Computed values

Cu (Fm-3m), Co-P pair (Co on Cu's site and P on Cu's site), 108-site supercell, 4.38 Å apart, on lattice sites 4.37 Å apart, sharing 2 host neighbours by r²SCAN (remark: this method missed its lab check on indium's pairs in Cu and Ag; a lower filling of the d orbitals may be missing) → binding energy (positive for attraction) 0.009 eV
Ru (P63/mmc), interstitial carbon atom paired with a substitutional phosphorus atom on the ruthenium site, 96-site supercell, 1.74 Å apart, sharing no host neighbours, C beside 4 Ru by PBEsol on rescaled r2SCAN geometries (remark: not checked against measurements; the interaction reaches far, so further shells and periodic images may matter) → binding energy (positive for attraction) 0.313 eV
Rh (Fm-3m), Cu-C pair (Cu on Rh's site and interstitial C), 108-site supercell by RPBE on rescaled r2SCAN geometries (remark: not checked against measurements) → binding energy Eb in the most energetically favorable arrangement identified (positive values indicate attraction) 0.141 eV
Nb single atom + V_Te(top) + V_Te(bottom), same column, in free-standing 1H-MoTe2 monolayer by RPBE on r2SCAN+rVV10 geometries (remark: the same calculation in r2SCAN+rVV10 missed its lab check) → −ΔE_ads at the most stable site, relative to the free atom 5.26 eV, transition-state energy relative to the isolated atom, for passage through the sheet -4.36 eV, most favorable site energy, adatom on the perfect sheet as reference -3.56 eV, transition-state energy of through-layer migration, adatom on the pristine layer as reference -2.66 eV
single V atom on freestanding 1H-WSe2 monolayer with two adjacent Se vacancies in the top Se layer by rev-vdW-DF2 on r2SCAN+rVV10 geometries (remark: the same calculation in r2SCAN+rVV10 missed its lab check) → −ΔE_ads at the most stable site, relative to the free atom 4.48 eV, transition-state energy relative to the isolated atom, for passage through the sheet -1.83 eV, most favorable site energy, adatom on the perfect sheet as reference -2.71 eV, transition-state energy of through-layer migration, adatom on the pristine layer as reference -0.07 eV
one Si atom on suspended monolayer hexagonal BN with a tetravacancy of one B and its three bonded neighbours by HSE06-D3(BJ) on r2SCAN+rVV10 geometries (remark: barely checked against measurements) → energy required to remove the atom from its most stable site to the free-atom state 2.84 eV, lowest-energy-site energy relative to adsorption on the pristine layer -2.06 eV
NiSi (Pnma), arsenic–nitrogen pair, where arsenic replaces silicon and nitrogen is displaced from the center of a vacant nickel site,, MnP type structure, 96-site supercell, 2.82 Å apart, on lattice sites 2.36 Å apart, sharing no host neighbours, N beside 3 Si and 1 Ni by r²SCAN (remark: not checked against measurements; may include binding to the vacancy beside N; the interaction reaches far, so further shells and periodic images may matter) → binding energy (positive for attraction) 0.216 eV
Ir (Fm-3m), chlorine-oxygen complex with each atom occupying its own iridium vacancy in an off-centre position, 108-site supercell by PBEsol on rescaled r2SCAN geometries (remark: the same calculation in r2SCAN missed its lab check on indium's pairs in Cu and Ag; may include binding to the vacancies beside the guests; the two sharing one site, which wasn't tried, may be lower; the interaction reaches far, so further shells and periodic images may matter) → binding energy Eb in the most energetically favorable arrangement identified (positive values indicate attraction) 1.740 eV
Al (Fm-3m), Cu-B pair (Cu on Al's site and interstitial B), 108-site supercell by RPBE on rescaled r2SCAN geometries (remark: not checked against measurements; may not be converged with the k-mesh) → binding energy Eb in the most energetically favorable arrangement identified (positive values indicate attraction) 0.042 eV
one F atom on free-standing graphene with a divacancy whose 4 rim atoms each carry one H by RPBE-D3(0) on r2SCAN+rVV10 geometries (remark: barely checked against measurements) → energy required to remove the atom from its most stable site to the free-atom state 2.49 eV, adsorption energy vs ½ F2 at the lowest-energy site -1.51 eV, lowest-energy-site energy relative to adsorption on the pristine layer -0.96 eV
Al2Cu (I4/mcm), interstitial O paired with Ru substituting for Cu, θ phase structure, 96-site supercell, 5.71 Å apart, sharing no host neighbours, O beside 4 Al by r²SCAN (remark: not checked against measurements; may not be converged with the k-mesh) → binding energy (positive for attraction) -0.008 eV
Mo (Im-3m), interstitial C paired with W substituting for Mo, 108-site supercell, 3.54 Å apart, sharing 2 host neighbours, C beside 6 Mo by PBEsol on rescaled r2SCAN geometries (remark: not checked against measurements) → binding energy (positive for attraction) -0.004 eV
one C atom on free-standing monolayer 1H-WS2 lacking two S atoms, one from each face and as near each other as possible by rev-vdW-DF2 on r2SCAN+rVV10 geometries (remark: barely checked against measurements) → energy required to remove the atom from its most stable site to the free-atom state 7.98 eV, lowest-energy-site energy relative to adsorption on the pristine layer -6.13 eV
Co (Fm-3m), Ti-Ti pair (Ti on Co's site), 108-site supercell, 4.98 Å apart, on lattice sites 4.97 Å apart, sharing 1 host neighbour, parallel moments by PBEsol on rescaled r2SCAN geometries (remark: the same calculation in r2SCAN missed its lab check on indium's pairs in Cu and Ag) → binding energy (positive for attraction) 0.006 eV
Ta adatom on freestanding pristine 1H-MoS2 monolayer, biaxially stretched by 4% by RPBE on r2SCAN+rVV10 geometries (remark: the same calculation in r2SCAN+rVV10 missed its lab check) → −ΔE_ads at the most stable site, relative to the free atom 4.43 eV
AlNi (Pm-3m), complex of substitutional Ru_Ni with off-centre O_Ni, CsCl type structure, 108-site supercell, 3.37 Å apart, on lattice sites 4.05 Å apart, sharing 3 host neighbours, O beside 4 Al and 1 Ni by RPBE on rescaled r2SCAN geometries (remark: not checked against measurements; may include binding to the vacancy beside O) → binding energy (positive for attraction) 0.084 eV
one Re atom on free-standing monolayer 1T-HfSe2 with one Se vacancy in the upper face by HSE06+rVV10 on r2SCAN+rVV10 geometries (remark: the same calculation in r2SCAN+rVV10 missed its lab check) → −ΔE_ads at the most stable site, relative to the free atom 4.59 eV, transition-state energy relative to the isolated atom, for passage through the sheet -2.97 eV, most favorable site energy, adatom on the perfect sheet as reference -1.21 eV, transition-state energy of through-layer migration, adatom on the pristine layer as reference 0.41 eV
one Sb atom on a free-standing 1H-MoTe2 sheet with an isolated Mo vacancy by HSE06+rVV10 on r2SCAN+rVV10 geometries (remark: the same calculation in r2SCAN+rVV10 missed its lab check) → −ΔE_ads at the most stable site, relative to the free atom 3.86 eV, transition-state energy relative to the isolated atom, for passage through the sheet -1.59 eV, most favorable site energy, adatom on the perfect sheet as reference -3.37 eV, transition-state energy of through-layer migration, adatom on the pristine layer as reference -1.09 eV
single Zr atom on freestanding InSe monolayer with one Se vacancy in the top Se layer by RPBE on r2SCAN+rVV10 geometries (remark: the same calculation in r2SCAN+rVV10 missed its lab check) → −ΔE_ads at the most stable site, relative to the free atom 4.93 eV, transition-state energy relative to the isolated atom, for passage through the sheet -3.28 eV, most favorable site energy, adatom on the perfect sheet as reference -3.20 eV, transition-state energy of through-layer migration, adatom on the pristine layer as reference -1.55 eV
1H-MoTe2 monolayer, free-standing, with one top-side Te point vacancy and one Re atom by r2SCAN+rVV10 (remark: this method missed its lab check) → −ΔE_ads at the most stable site, relative to the free atom 5.95 eV, formation energy at the most stable site, referenced to bulk Re 2.01 eV, most favorable site energy, adatom on the perfect sheet as reference -4.46 eV
1H-MoTe2 monolayer, free-standing, with one top-side Te point vacancy and one Ti atom by HSE06+rVV10 on r2SCAN+rVV10 geometries (remark: the same calculation in r2SCAN+rVV10 missed its lab check) → −ΔE_ads at the most stable site, relative to the free atom 5.41 eV, transition-state energy relative to the isolated atom, for passage through the sheet -2.60 eV, most favorable site energy, adatom on the perfect sheet as reference -3.58 eV, transition-state energy of through-layer migration, adatom on the pristine layer as reference -0.77 eV
AlRu (Pm-3m), interstitial O paired with Mn substituting for Al, CsCl type structure, 108-site supercell by PBEsol on rescaled r2SCAN geometries (remark: not checked against measurements; the lone Mn would take another site where the host is poor in Ru) → binding energy Eb in the most energetically favorable arrangement identified (positive values indicate attraction) 0.035 eV
one Nb atom on free-standing monolayer 1T-PtSe2 with two Se vacancies, one in each face and as close as they can be by RPBE on r2SCAN+rVV10 geometries (remark: the same calculation in r2SCAN+rVV10 missed its lab check; may not be converged; a lower state that displaces an atom of the sheet isn't counted) → −ΔE_ads at the most stable site, relative to the free atom 6.16 eV
one Mg atom on a free-standing 1H-MoTe2 sheet with an isolated Mo vacancy by HSE06+rVV10 on r2SCAN+rVV10 geometries (remark: the same calculation in r2SCAN+rVV10 missed its lab check) → −ΔE_ads at the most stable site, relative to the free atom 3.62 eV, transition-state energy relative to the isolated atom, for passage through the sheet -3.62 eV, most favorable site energy, adatom on the perfect sheet as reference -3.24 eV, transition-state energy of through-layer migration, adatom on the pristine layer as reference -3.24 eV